Computed values

[r2SCAN meta-GGA] tetragonal IrO2 (iridium oxide) (space group P42/mnm), vacancy-mediated migration of Co, on Ir's site, paired with a vacancy of Ir (remark: not checked against measurements): solute–vacancy binding energy (positive = attractive) = 0.02 eV
[HSE06 hybrid DFT] cubic Sc2O3 (space group Ia-3), N migration by the interstitial mechanism, path: the lowest for long-range travel, charge +3 (remark: a rival form or path lies close; not checked against measurements): minimum eigenvalue of ΔPij = Pij(saddle) − ⟨Pij(ground state)⟩, averaged over orientations, P being the elastic dipole tensor (positive for expansion) = -8.0 eV, intermediate principal value of the saddle-point elastic dipole tensor relative to the orientation-averaged ground state (positive = expansive) = -3.9 eV, ΔP_max, largest principal elastic dipole of the transition state after subtracting the orientation-averaged ground-state dipole (positive for dilatation of the crystal) = 2.7 eV
[r2SCAN meta-GGA] non-crystalline In-Zn oxide of metal composition In:Zn = 2:1, In atom (bonded to 5 O; 3.73 Å from the defect) at an O vacancy holding one H (charge -1; as H on metal; the missing O was bonded to 3 In; nearest metals In at 1.8 Å, In at 2.1 Å, In at 2.7 Å, In at 3.5 Å and In at 3.6 Å) (remark: not checked against measurements; a learned potential made the glass; it may ionize in a larger cell; metals trap two of the electrons, and in HSE06 such forms are almost never as stable as charge +1; without the cell's charged background, about 0.2 eV higher per unit of positive charge; with the core hole its sign may differ): initial-state indium 1s core-electron binding energy minus its mean value in the film without defects = 0.16 eV, ΔEB(In 1s, initial state) with respect to the same site in the defect-free cell = -0.02 eV
[DFT (PBEsol)] Al diffusion along the Σ5 (001) twist grain boundary in fcc Rh (remark: the same calculation in r2SCAN missed its lab check): Q along [310] (formation + migration) = 1.89 eV, Q along [-130] (formation + migration) = 1.91 eV, activation energy in the easiest direction minus the bulk value = -1.92 eV, activation energy in the easiest direction minus the bulk value, plus the segregation energy = -2.11 eV
[r2SCAN+rVV10 on rev-vdW-DF2 geometries] unmodified RuO2 (110) surface, ordered monolayer of the sulfonic acid C8H18O3S (R-SO3H → RSO3* + H*, R = octyl, H* on a surface anion), 3.4 molecules per nm², 2 per cell (remark: not checked against measurements; r2SCAN+rVV10's magnetism here may be an artefact; without spin, though the layer may be magnetic): energy of reaction per attached molecule starting from the unfunctionalised substrate and the gas (negative if downhill) = -3.39 eV
[DFT (PBEsol)] bare Si(001) slab with the (2×1) reconstruction, band of the Ge-Si stretch of SiH2 bonded to Ge and Si (mixed with the rock of SiH2 bonded to Ge and Si; rock of SiH3 bonded to Si; 2 modes per cell) at the reacting site after the step Si2H6(g) → Si2H5* + H* (at neighbouring atoms of two dimers in one row (bare Si and bare Ge)), 2.4 nm² cell (remark: not checked against measurements; the product may have lower forms; less sure, as it couples to atoms that were held): IIR per cell (E ⊥ surface) = 1.6 km/mol
[rev-vdW-DF2//r2SCAN+rVV10] LiF(100), ligand transfer F* + AlCl(CH3)2 → Cl* + AlF(CH3)2, which hands Cl to a top Li atom (originally bonded to 5 F), 1.18 nm² cell (remark: not checked against measurements): adsorption energy E_ads prior to reaction, with negative values for exothermic adsorption = -1.19 eV, ΔE (separated reactants → separated products) = 0.12 eV
[optB88-vdW//rev-vdW-DF2] SiH3CH3* → CH3* + SiH3* on PF3-precovered (4.3 nm⁻²) Co/Si-terminated CoSi(100), 1.17 nm² cell (remark: the same calculation in rev-vdW-DF2 missed its lab check on clean surfaces' barriers): activation energy (Ea) relative to the adsorbed reactant state = 1.49 eV, reverse activation barrier from the separately adsorbed products = 1.25 eV, ETS − E(gas-phase reactant) = 0.34 eV
[r2SCAN+rVV10] Br-adsorbed Mo(211) (θ = 1.0 Br/nm², initially adsorbate-free surface), 0.97 nm² cell (remark: r2SCAN+rVV10's magnetism here may be an artefact; this method missed its lab check on level shifts): Φ = 4.36 eV, modification-induced work function change, ΔΦ = 0.16 eV
[r2SCAN meta-GGA] amorphous 4:1:1 indium-gallium-zinc oxide, In atom (bonded to 5 O; 2.79 Å from the defect) at an O vacancy holding two H (charge +2; as one H on metal and a hydroxyl; the missing O was bonded to 3 In; nearest metals In at 2.1 Å, In at 2.1 Å, In at 2.2 Å, In at 3.0 Å and In at 3.5 Å) (remark: such values missed their lab check, which had only other elements; a learned potential made the glass; the structure isn't a minimum in HSE06): quadrupole coupling constant C_Q of ¹¹⁵In = 115 MHz, quadrupolar asymmetry parameter ηQ = 0.84
[DFT (PBEsol)] a 5-atom Sb cluster on bare ZrN(100), unreacted with the surface (remark: the same calculation in r2SCAN+rVV10 missed its lab check; the flat form isn't level): E(heaped or upright) − E(flat-lying) = 0.39 eV
[PBEsol ΔSCF on r2SCAN+rVV10 geometries] anatase TiO2(001) hydroxylated to 4.7 terminal OH groups/nm², surface Ti atom (bonded to 5 O, and to N of the adsorbate; 1.6 Å below the adsorbate-free surface's top heavy atom) beside intact adsorbed 1,2,4-triazole, coverage 0.78 per nm² (remark: the real surface's full reconstruction is left out; less sure for a transition metal in a compound): Ti 2p3/2 binding energy shift relative to the substrate peak = 0.06 eV